We ran r2SCAN meta-GGA on Ru incorporated on the Fe sublattice (Ru_Fe) in Fe2HfSr3O9 (P-3m1) (1 in 6) (remark: doubtful) and found that its substitution energy is 0.61 eV.